clean (110) surface of tungsten, reaction C2H5S* → C2H4 + SH* at a full inhibitor layer of diethyl disulfide (bound by Et2S2 → 2 C2H5S*; 2.7 per nm²), 1.48 nm² cell
functional: RPBE//r2SCAN+rVV10
remark: r2SCAN+rVV10 missed its lab check on layers' densities and losses
activation energy barrier: 1.91 eV
highest energy barrier from a minimum lying on the path itself: 2.11 eV

clean (0001) surface of ruthenium, tris(tert-butoxy)(hydroxy)silane adsorbed on a full inhibitor layer of aniline (bound by aniline → C6H6N* + ½ H2; 1.9 per nm²), less one molecule per cell,, 1.57 nm² cell, gas at 10 Pa
functional: transition-state theory on optB88-vdW//r2SCAN+rVV10
remark: not checked against measurements; with estimated vibrations
log10 of the equilibrium fractional coverage by the intact molecule at 250 °C, ignoring reactions: 0.0

amorphous SiO2 with 4.1 OH/nm², reaction O-[C3H9Si]* + TiBr4 → O-TiBr3* + [C3H9Si]Br at a full inhibitor layer of (dimethylamino)trimethylsilane (bound by SiMe3(NMe2) + H* → SiC3H9* + C2H7N; 2.8 per nm²), 1.45 nm² cell, gas at 10 Pa
functional: transition-state theory on ωB97M-V//r2SCAN+rVV10
remark: not checked against measurements; one patch of a glass that a learned potential made; the slab has a lower form; with estimated vibrations
log10(r_net / s⁻¹) per site at 250 °C, competing reactions neglected: -13.8
log10(r_net / s⁻¹) per site at 400 °C, competing reactions neglected: -11.0
log10(r_net / s⁻¹) per site at 550 °C, competing reactions neglected: -9.1

hydroxylated (0001) face of hexagonal wurtzite ZnO with OH in bridging positions at 5.6 groups per nm², reaction Ru(EtCp)2 → Ru(EtCp)* + EtCp* (Ru(EtCp)2 = bis(ethylcyclopentadienyl)ruthenium) at a full inhibitor layer of (dimethylamino)trimethylsilane (bound by SiMe3(NMe2) + H* → SiC3H9* + C2H7N; 2.8 per nm²), 1.44 nm² cell, gas at 10 Pa
functional: transition-state theory on r2SCAN+rVV10
remark: not checked against measurements; from a constrained structure, not a true saddle; other bonds change too; the final products' energy is unknown; the polar slab has an unscreened field; with estimated vibrations
log10(r_net / s⁻¹) per site at 150 °C, competing reactions neglected: -62.2
log10(r_net / s⁻¹) per site at 250 °C, competing reactions neglected: -50.5
log10(r_net / s⁻¹) per site at 350 °C, competing reactions neglected: -42.5

clean TiN(100), Mo(CO)6 adsorbed on a full inhibitor layer of butanoic acid (bound by nPrCOOH → C4H7O2* + ½ H2; 5.6 per nm²), 1.78 nm² cell
functional: optB88-vdW//r2SCAN+rVV10
remark: not checked against measurements
non-dissociative adsorption energy (negative if bound): -0.61 eV

amorphous Al2O3 with 7.2 OH/nm², reaction O-[C4H12NSi]* + WCl5 → O-WCl4* + [C4H12NSi]Cl at a full inhibitor layer of bis(dimethylamino)dimethylsilane (bound by SiMe2(NMe2)2 + H* → SiC4H12N* + C2H7N; 1.8 per nm²), 1.11 nm² cell, gas at 10 Pa
functional: transition-state theory on HSE06-D3(BJ)//r2SCAN+rVV10
remark: not checked against measurements; from a constrained structure, not a true saddle; one patch of a glass that a learned potential made; the slab has a lower form; the true top may be higher; with estimated vibrations
log10(r_net / s⁻¹) per site at 250 °C, competing reactions neglected: 4.0
log10(r_net / s⁻¹) per site at 400 °C, competing reactions neglected: 3.2
log10(r_net / s⁻¹) per site at 550 °C, competing reactions neglected: 2.4

amorphous WO3 with 4.1 OH per nm² (a model of tungsten's native oxide), HfCl4 adsorbed on a full inhibitor layer of 3-hexyne (bound by hexyne + H* → C6H11*; 2.7 per nm²), 1.46 nm² cell
functional: r2SCAN+rVV10
remark: one patch of a glass that a learned potential made
minimum Hf(molecule)–O(surface) distance: 2.16 angstrom
vertical distance of the precursor's Hf above the undisturbed layer's highest heavy atom: -1.2 angstrom
Bader charge of the adsorbate: -0.04 e

Si(100)-(2×1) with one Si–NH2 and one Si–H per dimer and all Si–NH2 sites along the same edge of the row, MoO2Cl2 adsorbed, 1.18 nm² cell
functional: HSE06-D3(BJ)//r2SCAN+rVV10
remark: not checked against measurements
non-dissociative adsorption energy (negative if bound): -1.35 eV

β-Si3N4(0001) with 6.0 OH/nm² and 6.0 NH/nm², reaction O-[C4H12NSi]* + MoCl5 → O-MoCl4* + [C4H12NSi]Cl at a full inhibitor layer of bis(dimethylamino)dimethylsilane (bound by SiMe2(NMe2)2 + H* → SiC4H12N* + C2H7N; 2.0 per nm²), less one molecule per cell,, 1.50 nm² cell
functional: HSE06-D3(BJ)//r2SCAN+rVV10
remark: not checked against measurements; its electronic state is in doubt; the slab has a lower form
transition-state energy relative to the separated reactants: 3.24 eV

H:Si(110) with one H per top Si atom vs a-SiO2 (4.1 OH nm⁻²), initial uptake of MoOCl4 with no inhibitor, precursor at 10 Pa
functional: transition-state theory on r2SCAN+rVV10 (no better than guessing on published processes)
remark: this method missed its lab check on sticking probabilities; first steps on ideal surfaces, not a film's selectivity; one patch of a glass that a learned potential made; the slab has a lower form; this approach missed its lab check on selectivity; uptake on H-terminated Si(110) may be too low
log10 of the H/Si(110)-to-SiO2 uptake rate ratio at 400 °C: -6.0
log10 of the H/Si(110)-to-SiO2 uptake rate ratio at 550 °C: -4.3

hexagonal-phase La2O3(0001) hydroxylated to 10.0 OH groups/nm², reaction O-H* + Ru(EtCp)2 → O-Ru(EtCp)* + EtCpH (Ru(EtCp)2 = bis(ethylcyclopentadienyl)ruthenium), 1.20 nm² cell
functional: r2SCAN+rVV10
remark: this method missed its lab check on barriers; the slab has a lower form; the surface has many forms, and lower ones may exist
activation energy from the adsorbed state: 2.30 eV
transition-state energy relative to the separated reactants: 1.30 eV

clean (111) surface of copper, reaction Ru(EtCp)2 → C14H17Ru* + H* (by C-H scission; Ru(EtCp)2 = bis(ethylcyclopentadienyl)ruthenium) at a full inhibitor layer of p-toluidine (bound by toluidine → C7H8N* + ½ H2; 4.0 per nm²), less one molecule per cell,, 1.48 nm² cell, gas at 10 Pa
functional: transition-state theory on rev-vdW-DF2//r2SCAN+rVV10
remark: not checked against measurements; an unconfirmed saddle; the inhibitors move aside, over an unknown barrier; with estimated vibrations
activation energy for reaction out of the adsorbed state from the Arrhenius equation at 250 °C: 1.02 eV
log10 of the first-order rate constant for reaction of the adsorbed species, in s⁻¹, at 250 °C: 4.1
decadic logarithm of the reverse reaction rate constant, k in s⁻¹, at 250 °C: 7.9
log10 of the reactive sticking probability at 250 °C: -8.3

clean (111) surface of rhodium, reaction Ru(EtCp)2 → Ru(EtCp)* + EtCp* (Ru(EtCp)2 = bis(ethylcyclopentadienyl)ruthenium), 0.99 nm² cell
functional: r2SCAN+rVV10
remark: not checked against measurements; r2SCAN+rVV10's magnetism here may be an artefact
ΔE, separated reactants → adsorbed products, annealed surface: -3.45 eV

amorphous HfO2 with 6.7 OH/nm², reaction SiH3Cl → SiH3* + Cl*, 1.19 nm² cell
functional: optB88-vdW//r2SCAN+rVV10
remark: not checked against measurements; one patch of a glass that a learned potential made; other bonds change too
reaction energy to the adsorbed products, relative to the separated reactants: -1.38 eV

disordered RuO2/Ru(0001) with 3.8 OH nm⁻², a stand-in for ruthenium's native oxide, reaction O-H* + Mo(NtBu)2(NMe2)2 → O-Mo(NtBu)2(NMe2)* + HNMe2 (Mo(NtBu)2(NMe2)2 = bis(tert-butylimido)bis(dimethylamido)molybdenum), 1.57 nm² cell, gas at 10 Pa
functional: transition-state theory on optB88-vdW//r2SCAN+rVV10
remark: r2SCAN+rVV10 missed its lab check on sticking probabilities; a lower path may exist; its electronic state is in doubt; one patch of a glass that a learned potential made
decadic logarithm of the reverse reaction rate constant, k in s⁻¹, at 250 °C: 10.1
log10 of the reactive sticking probability at 250 °C: 0.0

H/Si0.5Ge0.5(100)-(2×1) (two H per dimer, one on each atom), reaction Si-H* + RuCp2 → Si-Ru(C5H5)* + CpH (with further changes of bonds; RuCp2 = bis(cyclopentadienyl)ruthenium), 1.22 nm² cell, gas at 10 Pa
functional: transition-state theory on optB88-vdW//r2SCAN+rVV10
remark: r2SCAN+rVV10 missed its lab check on sticking probabilities; one random arrangement of the alloy; other bonds change too
log10(r_net / s⁻¹) per site at 150 °C, competing reactions neglected: -11.8
log10(r_net / s⁻¹) per site at 250 °C, competing reactions neglected: -9.5
log10(r_net / s⁻¹) per site at 350 °C, competing reactions neglected: -7.9
log10(r_net / s⁻¹) per site at 450 °C, competing reactions neglected: -6.7